r2SCAN gives the (010) surface plane of tungsten iron phosphide WFe5P3 (Amm2) a work function Φ of 4.5 eV.